At the r²SCAN level, WRu3N4 (P3m1) shows a mean atomic volume of 11.1 Å³/atom.